Relaxed structures from a DFT study of Ru(acac)2(CO)2 adsorbed on Ru(10-15) precovered with 5.9 O per nm²

They can include metastable forms and reference structures, such as a clean host or a free molecule. Learned potentials proposed many of the starting structures, and made any amorphous part.

A slab (C12H14O16Ru101), relaxed in rev-vdW-DF2 with the first 50 atoms held:
143
Lattice="14.2115 0 0 -6.4626 11.9131 0 0 0 30" pbc="T T F"
Ru 7.378 0.919 6
Ru 6.086 3.301 6
Ru 4.793 5.684 6
Ru 3.501 8.067 6
Ru 2.208 10.449 6
Ru 0.273 0.148 6.134
Ru -1.02 2.53 6.134
Ru -2.312 4.913 6.134
Ru -3.605 7.296 6.134
Ru -4.897 9.678 6.134
Ru 4.793 1.058 6.803
Ru 3.501 3.441 6.803
Ru 2.208 5.824 6.803
Ru 0.916 8.206 6.803
Ru -0.377 10.589 6.803
Ru 11.899 0.287 6.937
Ru 10.607 2.67 6.937
Ru 9.314 5.053 6.937
Ru 8.022 7.435 6.937
Ru 6.729 9.818 6.937
Ru 2.208 1.198 7.607
Ru 0.916 3.581 7.607
Ru -0.377 5.963 7.607
Ru -1.669 8.346 7.607
Ru -2.962 10.729 7.607
Ru 9.314 0.427 7.741
Ru 8.022 2.81 7.741
Ru 6.729 5.192 7.741
Ru 5.437 7.575 7.741
Ru 4.144 9.957 7.741
Ru -0.377 1.338 8.411
Ru -1.669 3.72 8.411
Ru -2.962 6.103 8.411
Ru -4.254 8.485 8.411
Ru -5.547 10.868 8.411
Ru 6.729 0.567 8.544
Ru 5.437 2.949 8.544
Ru 4.144 5.332 8.544
Ru 2.852 7.714 8.544
Ru 1.559 10.097 8.544
Ru 11.25 1.477 9.214
Ru 9.957 3.86 9.214
Ru 8.665 6.242 9.214
Ru 7.372 8.625 9.214
Ru 6.08 11.008 9.214
Ru 4.144 0.706 9.348
Ru 2.852 3.089 9.348
Ru 1.559 5.471 9.348
Ru 0.267 7.854 9.348
Ru -1.026 10.237 9.348
Ru 8.677 1.618 10.005
Ru 7.375 3.999 10.022
Ru 6.085 6.384 10.005
Ru 4.785 8.773 10.014
Ru 3.486 11.144 9.998
Ru 1.553 0.838 10.114
Ru -2.308 7.985 10.139
Ru -3.608 10.356 10.126
Ru 0.287 3.228 10.157
Ru -1.023 5.618 10.152
Ru 6.054 1.761 10.789
Ru 4.786 4.129 10.846
Ru 3.482 6.505 10.786
Ru 2.209 8.904 10.79
Ru 0.925 11.313 10.799
Ru 13.15 0.947 10.919
Ru 11.867 3.378 10.939
Ru 10.603 5.738 10.94
Ru 9.315 8.135 10.935
Ru 7.951 10.525 10.956
Ru 3.522 1.905 11.644
Ru 2.174 4.283 11.619
Ru 0.915 6.636 11.615
Ru -0.386 9.051 11.605
Ru -1.71 11.407 11.643
Ru 9.331 3.544 11.685
Ru 7.967 5.866 11.733
Ru 6.72 8.249 11.703
Ru 10.571 1.128 11.828
Ru 5.397 10.642 11.779
Ru -0.288 4.457 12.348
Ru -4.282 11.492 12.347
Ru 0.895 2.019 12.412
Ru -2.956 9.187 12.398
Ru 8.104 1.275 12.52
Ru 6.742 3.727 12.519
Ru 5.432 6.046 12.453
Ru 4.163 8.387 12.516
Ru -1.628 6.864 12.551
Ru 2.787 10.854 12.785
Ru 12.566 2.13 13.127
Ru 9.943 6.911 13.144
Ru 8.652 9.358 13.135
Ru 11.202 4.599 13.238
Ru 0.262 10.942 13.247
O 2.523 1.276 13.266
Ru 5.539 1.367 13.309
Ru 2.884 6.321 13.287
Ru 1.64 8.584 13.288
Ru 7.321 11.597 13.325
Ru 4.182 3.848 13.382
O 4.531 10.061 13.515
O 9.728 0.766 13.614
O 7.194 2.388 13.921
O -1.264 3.901 13.937
O -0.079 1.404 14.1
C -0.709 7.289 14.234
O 7.156 10.009 14.239
C -3.66 8.623 14.259
O 1.713 10.244 14.434
O 4.554 2.394 14.544
O 3.336 5.114 14.598
H 7.957 5.694 14.697
O 0.383 7.591 14.707
C 8.977 6.026 14.928
O -4.387 9.415 14.921
C 9.939 4.898 15.016
O 11.229 5.249 15.216
Ru -2.44 7.26 15.214
H 8.588 3.231 15.262
H 10.301 2.84 15.581
C 9.527 3.612 15.68
H 7.194 8.003 15.843
O -1.807 9.134 15.813
C 9.024 6.943 16.075
H 0.155 11.105 16.364
O 10.105 7.322 16.6
C 7.731 7.449 16.633
H -1.576 11.463 16.607
H 9.373 3.819 16.756
O -1.355 6.46 16.761
C -1.036 9.394 16.81
H 7.084 6.61 16.933
C -0.734 10.86 16.972
H 7.914 8.119 17.48
C -0.623 7.08 17.611
C -0.461 8.467 17.686
H 0.86 5.604 18.006
H -0.51 11.113 18.015
H 0.182 8.858 18.472
C 0.105 6.176 18.567
H -0.597 5.45 19
H 0.601 6.738 19.367

A slab (C12H14O16Ru101), relaxed in rev-vdW-DF2 with the first 50 atoms held:
143
Lattice="14.2115 0 0 -6.4626 11.9131 0 0 0 30" pbc="T T F"
Ru 7.378 0.919 6
Ru 6.086 3.301 6
Ru 4.793 5.684 6
Ru 3.501 8.067 6
Ru 2.208 10.449 6
Ru 0.273 0.148 6.134
Ru -1.02 2.53 6.134
Ru -2.312 4.913 6.134
Ru -3.605 7.296 6.134
Ru -4.897 9.678 6.134
Ru 4.793 1.058 6.803
Ru 3.501 3.441 6.803
Ru 2.208 5.824 6.803
Ru 0.916 8.206 6.803
Ru -0.377 10.589 6.803
Ru 11.899 0.287 6.937
Ru 10.607 2.67 6.937
Ru 9.314 5.053 6.937
Ru 8.022 7.435 6.937
Ru 6.729 9.818 6.937
Ru 2.208 1.198 7.607
Ru 0.916 3.581 7.607
Ru -0.377 5.963 7.607
Ru -1.669 8.346 7.607
Ru -2.962 10.729 7.607
Ru 9.314 0.427 7.741
Ru 8.022 2.81 7.741
Ru 6.729 5.192 7.741
Ru 5.437 7.575 7.741
Ru 4.144 9.957 7.741
Ru -0.377 1.338 8.411
Ru -1.669 3.72 8.411
Ru -2.962 6.103 8.411
Ru -4.254 8.485 8.411
Ru -5.547 10.868 8.411
Ru 6.729 0.567 8.544
Ru 5.437 2.949 8.544
Ru 4.144 5.332 8.544
Ru 2.852 7.714 8.544
Ru 1.559 10.097 8.544
Ru 11.25 1.477 9.214
Ru 9.957 3.86 9.214
Ru 8.665 6.242 9.214
Ru 7.372 8.625 9.214
Ru 6.08 11.008 9.214
Ru 4.144 0.706 9.348
Ru 2.852 3.089 9.348
Ru 1.559 5.471 9.348
Ru 0.267 7.854 9.348
Ru -1.026 10.237 9.348
Ru 8.673 1.627 10.02
Ru 7.353 3.993 9.979
Ru 6.097 6.39 10.009
Ru 4.795 8.765 9.996
Ru 3.505 11.147 10
Ru 1.562 0.85 10.142
Ru 0.288 3.232 10.137
Ru -1.011 5.618 10.136
Ru -2.306 7.993 10.136
Ru -3.594 10.39 10.132
Ru 6.079 1.74 10.795
Ru 4.783 4.136 10.799
Ru 3.507 6.537 10.789
Ru 2.207 8.903 10.792
Ru 0.899 11.29 10.795
Ru 13.164 0.982 10.93
Ru 11.87 3.369 10.931
Ru 10.606 5.754 10.931
Ru 9.272 8.108 10.937
Ru 7.994 10.494 10.93
Ru 3.449 1.855 11.597
Ru 2.173 4.262 11.645
Ru 0.884 6.645 11.639
Ru -0.439 9.038 11.595
Ru 10.576 1.109 11.748
Ru 6.699 8.261 11.732
Ru -1.699 11.416 11.678
Ru 9.345 3.479 11.779
Ru 8.004 5.931 11.788
Ru 5.394 10.629 11.757
Ru 0.967 2.059 12.366
Ru -0.333 4.439 12.362
Ru -1.601 6.848 12.366
Ru -2.937 9.201 12.36
Ru 2.853 10.839 12.436
Ru -4.228 11.587 12.363
Ru 7.964 1.19 12.49
Ru 6.696 3.602 12.494
Ru 5.398 5.976 12.522
Ru 4.076 8.473 12.542
Ru 12.526 2.188 13.141
Ru 8.661 9.314 13.15
Ru 7.339 11.693 13.131
O 8.296 4.487 13.191
Ru 11.306 4.569 13.151
Ru 9.993 6.983 13.152
Ru 5.484 1.402 13.289
Ru 4.132 3.89 13.297
Ru 3.002 6.262 13.347
Ru 1.625 8.482 13.289
Ru 0.271 10.983 13.29
O -0.028 1.519 14.015
O -2.562 6.323 14.034
O -5.212 11.068 14.031
O -1.262 3.911 14.061
O -3.873 8.72 14.066
O 4.604 5.527 14.36
O 3.265 8.008 14.357
O 4.603 2.443 14.531
O 0.684 9.678 14.518
H 7.151 8.408 15.309
H 5.182 7.494 16.063
H 8.606 7.853 16.21
C 7.671 8.43 16.28
H 7.955 9.466 16.524
H 2.931 6.932 16.671
H 3.474 5.276 17.013
C 5.521 7.409 17.095
C 6.814 7.865 17.384
C 3.317 6.272 17.458
C 4.628 6.788 17.99
H 2.59 6.18 18.273
O 7.383 7.848 18.533
H 4.809 11.312 18.789
O 4.82 6.569 19.239
C 5.163 11.442 19.822
H 12.162 0.48 19.911
O 5.459 9.124 20.026
C 6.016 10.263 20.206
Ru 6.42 7.315 20.282
O 7.794 4.622 20.434
C 7.265 5.646 20.377
H 4.271 11.47 20.465
C 7.305 10.474 20.722
H 7.632 11.508 20.812
H -3.904 9.753 20.914
O 8.022 8.225 21.182
C 8.207 9.494 21.172
C -4.659 9.919 21.698
C 5.573 6.956 21.912
H -4.642 10.978 21.979
H -4.381 9.298 22.558
O 5.042 6.737 22.913

A slab (O10Ru100), relaxed in rev-vdW-DF2 with the first 50 atoms held:
110
Lattice="14.2115 0 0 -6.4626 11.9131 0 0 0 30" pbc="T T F"
Ru 7.378 0.919 6
Ru 6.086 3.301 6
Ru 4.793 5.684 6
Ru 3.501 8.067 6
Ru 2.208 10.449 6
Ru 0.273 0.148 6.134
Ru -1.02 2.53 6.134
Ru -2.312 4.913 6.134
Ru -3.605 7.296 6.134
Ru -4.897 9.678 6.134
Ru 4.793 1.058 6.803
Ru 3.501 3.441 6.803
Ru 2.208 5.824 6.803
Ru 0.916 8.206 6.803
Ru -0.377 10.589 6.803
Ru 11.899 0.287 6.937
Ru 10.607 2.67 6.937
Ru 9.314 5.053 6.937
Ru 8.022 7.435 6.937
Ru 6.729 9.818 6.937
Ru 2.208 1.198 7.607
Ru 0.916 3.581 7.607
Ru -0.377 5.963 7.607
Ru -1.669 8.346 7.607
Ru -2.962 10.729 7.607
Ru 9.314 0.427 7.741
Ru 8.022 2.81 7.741
Ru 6.729 5.192 7.741
Ru 5.437 7.575 7.741
Ru 4.144 9.957 7.741
Ru -0.377 1.338 8.411
Ru -1.669 3.72 8.411
Ru -2.962 6.103 8.411
Ru -4.254 8.485 8.411
Ru -5.547 10.868 8.411
Ru 6.729 0.567 8.544
Ru 5.437 2.949 8.544
Ru 4.144 5.332 8.544
Ru 2.852 7.714 8.544
Ru 1.559 10.097 8.544
Ru 11.25 1.477 9.214
Ru 9.957 3.86 9.214
Ru 8.665 6.242 9.214
Ru 7.372 8.625 9.214
Ru 6.08 11.008 9.214
Ru 4.144 0.706 9.348
Ru 2.852 3.089 9.348
Ru 1.559 5.471 9.348
Ru 0.267 7.854 9.348
Ru -1.026 10.237 9.348
Ru 8.65 1.609 9.972
Ru 7.385 3.993 10.014
Ru 6.101 6.398 10.033
Ru 4.771 8.76 9.99
Ru 3.514 11.167 10.045
Ru 1.572 0.831 10.109
Ru 0.274 3.239 10.126
Ru -2.3 7.999 10.125
Ru -3.622 10.388 10.111
Ru -1.022 5.617 10.151
Ru 6.084 1.747 10.763
Ru 4.789 4.117 10.8
Ru 3.458 6.517 10.82
Ru 2.214 8.902 10.811
Ru 0.91 11.301 10.792
Ru 11.893 3.366 10.924
Ru 10.559 5.723 10.937
Ru 8.014 10.512 10.906
Ru 13.161 0.984 10.962
Ru 9.286 8.11 10.96
Ru 3.476 1.884 11.639
Ru 2.181 4.286 11.595
Ru 0.869 6.618 11.609
Ru -0.401 9.028 11.636
Ru -1.72 11.421 11.628
Ru 6.75 8.282 11.74
Ru 10.653 1.105 11.764
Ru 9.346 3.546 11.766
Ru 7.991 5.872 11.842
Ru 5.422 10.691 11.758
Ru 0.959 2.002 12.295
Ru -2.967 9.252 12.293
Ru -0.309 4.398 12.373
Ru -1.659 6.867 12.374
Ru -4.332 11.527 12.358
Ru 7.912 1.263 12.533
Ru 5.446 5.977 12.486
Ru 4.134 8.354 12.504
Ru 6.632 3.675 12.575
Ru 2.742 10.745 12.552
Ru 5.482 1.446 13.198
O 9.573 2.097 13.152
Ru 11.306 4.624 13.166
O 5.742 9.284 13.177
Ru 8.778 9.329 13.173
Ru 7.447 11.802 13.18
Ru 12.64 2.11 13.258
Ru 4.14 3.718 13.306
Ru 9.944 7.022 13.262
Ru 1.589 8.627 13.333
Ru 0.323 10.947 13.253
Ru 2.865 6.227 13.376
O 7.064 5.353 13.587
O -1.254 3.895 14.04
O -2.587 6.394 14.065
O 1.861 10.39 14.381
O 13.072 0.785 14.598
O 3.289 4.705 14.577
O 9.026 8.117 14.57
O 2.043 7.359 14.658
